We ran r²SCAN on an Rh atom inserted into amorphous CaMgSi$_{2}$O$_{6}$ (defect charge +1, energetically preferred site of each cell, arithmetic mean over cells) (remark: this method missed its lab check; a learned potential made the glass) and found that its nearest-neighbour distance from Rh is 2.09 Å.